Calculated properties

| Crystal | Case | Method | Remark | Result |
|---|---|---|---|---|
| Ru(0001) (clean surface) | reaction [C6H17N2Si]* + RuCp2 → C5H5* + [C6H17N2Si]Ru(C5H5)* (RuCp2 = bis(cyclopentadienyl)ruthenium) at a full inhibitor layer of bis(dimethylamino)dimethylsilane (bound by SiMe2(NMe2)2 → SiC6H17N2* + ½ H2; 1.9 per nm²), less one molecule per cell,, 1.57 nm² cell | optB88-vdW//r2SCAN+rVV10 | not checked against measurements | final-state energy with products adsorbed, relative to reactants at infinite separation 0.30 eV |
| the reaction MoO2Cl2* + Zn* → MoO2Cl* + ZnCl* on Mo(110) | - | r2SCAN+rVV10//rev-vdW-DF2 | this method puts whole depositions too far uphill | energy change of the surface reaction, each species adsorbed on its own 0.23 eV |
| Si(100)-(2×1), with one Cl on each dimer atom | etch step (*Si)2(*SiCl)Si• + ClF3(g) → (*Si)2(*SiCl)SiF + ClF2(g) (the dangling bond taking F from ClF3), 1.18 nm² cell | RPBE//r2SCAN+rVV10 | not checked against measurements; a structure isn't fully relaxed; other bonds change too | reaction energy from separated reactants to separated products -3.51 eV; E_des of the gaseous product 1.64 eV |
| SiO2 (amorphous, 4.1 surface F per nm²) | reaction RuO4 → RuO4 (which only trades O with the surface, and is left with no bond to it), 1.45 nm² cell | ωB97M-V//r2SCAN+rVV10 | not checked against measurements; a product has no bond to the surface, and might desorb; one patch of a glass that a learned potential made; other bonds change too; the slab has a lower form | final-state energy with products adsorbed, relative to reactants at infinite separation -0.31 eV |
| Cu2O(100) with 5.6 bridging OH/nm² (model of native copper oxide) | reaction O-H* + Ru(EtCp)(dmpd) → O-Ru(EtCp)* + Hdmpd (Ru(EtCp)(dmpd) = (2,4-dimethylpentadienyl)(ethylcyclopentadienyl)ruthenium), 1.43 nm² cell | rev-vdW-DF2//r2SCAN+rVV10 | not checked against measurements | final-state energy with products adsorbed, relative to reactants at infinite separation -0.17 eV; reaction energy from the separated reactants to the separated products 0.58 eV; energy of desorption of the volatile product 0.75 eV |
| CHCHCHCHCO* → CCHCHCHCO* + H* on Rh(111) | - | optB88-vdW//rev-vdW-DF2 | not checked against measurements | energy change of the surface reaction, each species adsorbed on its own 0.09 eV |
| splitting of chemisorbed SiClCH3 into adsorbed SiCH3 and a chlorine adatom on Si-terminated TaSi2(10-12) | - | optB88-vdW//rev-vdW-DF2 | not checked against measurements | energy change of the surface reaction, each species adsorbed on its own -0.56 eV |
| SiF3CH3* → CH3* + SiF3* on the Si-terminated C49-TiSi2(021) surface (a < c < b) | - | RPBE//rev-vdW-DF2 | not checked against measurements | energy change of the surface reaction, each species adsorbed on its own -0.10 eV |
| a-HfO2 with a surface OH coverage of 6.7 per nm² | reaction Si(nBu)(OH)3 → C4H11O3Si* + H* (by O-H scission; Si(nBu)(OH)3 = butyltrihydroxysilane), 1.19 nm² cell | ωB97M-V//r2SCAN+rVV10 | not checked against measurements; one patch of a glass that a learned potential made; other bonds change too; the product is barely a minimum | final-state energy with products adsorbed, relative to reactants at infinite separation -1.67 eV |
| clean (110) surface of W | reaction Cl* + SiMe3* → SiMe3Cl (ligand's removal by a reducing agent's fragment; following SiMe3Cl → SiMe3* + Cl*; the grafted Si is bonded to three W of the surface), 1.13 nm² cell | RPBE//r2SCAN+rVV10 | not checked against measurements | energy change of reaction, final state = separated products 0.65 eV; ΔE_rxn (adsorbed products, before desorption) 1.07 eV; energy required to desorb the gaseous product -0.42 eV |
| the reaction C2H5* → CH3* + CH2* on Ni/Si-terminated NiSi(010) (axes b < a < c) | - | r2SCAN+rVV10//rev-vdW-DF2 | not checked against measurements | energy change of the surface reaction, each species adsorbed on its own -0.57 eV |
| the reaction Sc(MeCp)* → Sc* + (MeCp)* on Al/Sc-terminated Al3Sc(111) | - | r2SCAN+rVV10//rev-vdW-DF2 | this method puts whole depositions too far uphill | energy change of the surface reaction, each species adsorbed on its own 1.56 eV |
| SiH2F_ads → SiH2_ads + F_ads on silicon-terminated tetragonal MoSi2(112) | - | r2SCAN+rVV10//rev-vdW-DF2 | not checked against measurements | energy change of the surface reaction, each species adsorbed on its own -0.56 eV |
| NH2/NH-terminated amorphous Si3N4 (4.3 NH2/nm², 4.3 NH/nm²) | reaction N-H* + TiI4 → N-TiI3* + HI, 1.16 nm² cell | rev-vdW-DF2//r2SCAN+rVV10 | not checked against measurements; its edge-sharing tetrahedra may be unusually reactive; one patch of a glass that a learned potential made; other bonds change too; the adsorbed by-product has given its proton to another atom; the slab has a lower form | final-state energy with products adsorbed, relative to reactants at infinite separation -1.30 eV; energy of desorption of the volatile product 0.92 eV |
| the reaction IrF* → Ir* + F* on Ir(211) | - | r2SCAN+rVV10//rev-vdW-DF2 | this method puts whole depositions too far uphill | energy change of the surface reaction, each species adsorbed on its own 0.34 eV |
| NH3* + Cl* → NH2* + HCl* on the Mo/N-terminated β-Mo2N(001) surface | - | rev-vdW-DF2 | not checked against measurements; the program warned about an electronic state | energy change of the surface reaction, each species adsorbed on its own 1.74 eV |
| the reaction SiH3Cl* → SiH3* + Cl* on Si-terminated CoSi2(111) | - | optB88-vdW//rev-vdW-DF2 | not checked against measurements | energy change of the surface reaction, each species adsorbed on its own -0.62 eV |
| reaction Ti(N(CH3)2)2CpN* + H* → Ti(N(CH3)2)CpN* + HN(CH3)2* on N/Ti-terminated TiN(100) | - | optB88-vdW//rev-vdW-DF2 | this method puts whole depositions too far uphill | energy change of the surface reaction, each species adsorbed on its own -1.04 eV |